CsICl2 (No. 166), +4.5% shear strain between [0001] and [1-100] by r2SCAN → theoretical smallest direct gap 2.759 eV
W4S3Se5 (P3m1), +2% biaxial strain in the (0001) plane, other dimensions held by LDA → theoretical smallest direct gap 0.736 eV
Pb2SSe, 2D slab, +1% biaxial strain in its plane by r2SCAN → theoretical smallest direct gap 1.728 eV
Cu6Cs4Te5 (No. 157), +1.6% biaxial strain in the (11-20) plane by PBE → theoretical smallest direct gap 2.013 eV
AsAlO3 (No. 160) by GW (G0W0 from PBE) → theoretical smallest direct gap 6.389 eV
WSe2, sheet, on the lattice of WS2 by PBE0@PBE → theoretical smallest direct gap 3.396 eV
PtZrS4 (No. 10), -1.5% biaxial strain in the (100) plane by PBE0@PBE → theoretical smallest direct gap 2.375 eV
CaMgB8 (Pmn21), -1.5% biaxial strain in the (001) plane by PBE (remark: doubtful: the gap is so narrow that the bands may be crossed or inverted) → theoretical smallest direct gap 1.236 eV
MoWSe4, 2D slab by GFN1-xTB (tight binding) → theoretical smallest direct gap 1.642 eV
diopside (MgCaSi2O6) (No. 15), +1.5% uniaxial strain along [010], other dimensions held by PBE+D3(BJ) → theoretical smallest direct gap 4.818 eV
W2SeTe3, 2D slab, +3% uniaxial strain in its plane, at right angles to a shortest lattice vector by HSE06@PBE → theoretical smallest direct gap 1.531 eV
S (No. 154) by HSE06@PBE → theoretical smallest direct gap 3.292 eV